{"formula": "splitting of Si(CH₃)₂* into co-products SiCH₃* and CH₃* on the (0001) face of ruthenium", "xc": "harmonic transition-state theory on r2SCAN+rVV10//rev-vdW-DF2", "remark": "the same calculation in rev-vdW-DF2 missed its lab check on barriers", "lg(k_fwd/s⁻¹) at 200 °C": 10.9, "lg(k_fwd/s⁻¹) at 300 °C": 11.2, "lg(k_fwd/s⁻¹) at 400 °C": 11.4, "log10 of the backward rate constant in site⁻¹ s⁻¹ at 300 °C and unit coverages": 5.3}